DFT results

1. Mo3 S4 Se4 Ta1, point defect N$_\text{S}$ (site 2 of 4) in a sheet, 1 in every 12 substituted: vdW-DF-C09 (remark: doubtful) work function 5.56 eV
2. ordered FeSi$_{1.75}$Ge$_{0.25}$ (space group Imm2): RPA@r²SCAN energy of mixing from FeGe2 and FeSi2 in the P42/mnm structure 11.69 meV/atom
3. Co2Ni2Cu, (10-10) film, about 8 Å thick (on the ordered crystal's own axes): HSE12s (remark: doubtful) work function 3.82 eV
4. barium magnesium zinc germanide (BaMg$_2$Zn$_2$Ge$_2$) (space group R$\bar{3}$m), (11$\bar{2}$0) surface, 11.2 Å thick film: PET-OMat-S (machine-learned potential) surface energy 0.46 J/m2
5. intermetallic YPt$_9$Ga$_2$ (space group P4/mmm): PBEsol density of states within about 0.4 eV of the Fermi level 0.560 states/eV per atom
6. Ca1 Rb2 S3 Se1 Zn2 (space group Cm): SevenNet-0 (machine-learned potential) volume 26.7 Å³/atom
7. Y6NiSiGe (space group P-6): MACE-MPA-0 (machine-learned potential) volume 24.8 Å³/atom
8. intermetallic CaScZn$_4$ (space group F$\bar{4}$3m), point defect Hf$_\text{Sc}$, 1 in every 4 substituted: rMS-RPBEl density of states within about 0.4 eV of the Fermi level 0.560 states/eV per atom
9. intermetallic MnFe$_3$Co$_3$Pt (space group P4mm), point defect Co$_\text{Fe}^{0}$ (next to 2 Co, 6 Fe, 2 Mn and 2 Pt), periodic cell with 32 atoms: PBEsol (remark: not the ground state) mean outward shift of the defect site's first shell of neighbours -0.017 Å, largest shift of a host atom 0.040 Å
10. lanthanum titanium antimonide (LaTiSb$_2$) (space group P4/nmm): PBEsol density of states within about 0.4 eV of the Fermi level 0.750 states/eV per atom
11. zirconium zinc sulfide (Zr$_4$Zn$_2$S) (space group C2/m): HSEsol density of states within about 0.2 eV of the Fermi level 0.672 states/eV per atom
12. As1 P2 Ta3 (space group P$\bar{6}$m2), (11$\bar{2}$0) surface, 8.3 Å thick film: PBEsol surface energy 2.66 J/m2
13. BaIn2O4 (space group Fd-3m), neutral O interstitial, 28-atom cell, from the pure elements: HSE06 (remark: doubtful: it includes the strain energy of another functional's geometry) formation energy 0.66 eV
14. Ta4Re3Ir (space group Pmmm): LDA density of states within about 0.4 eV of the Fermi level 0.628 states/eV per atom
15. intermetallic TaPt (space group P4/nmm), point defect Pd$_\text{Pt}$, 1 in every 16 substituted: SG4 density of states within about 0.4 eV of the Fermi level 0.498 states/eV per atom
16. C2 N3 Ti8 (space group C2/m), point defect v$_\text{Ti}^{0}$ (next to 1 C and 3 N), relative to the pure elements, supercell of 26 atoms: LDA (remark: doubtful: it includes the strain energy of another functional's geometry) formation energy 4.72 eV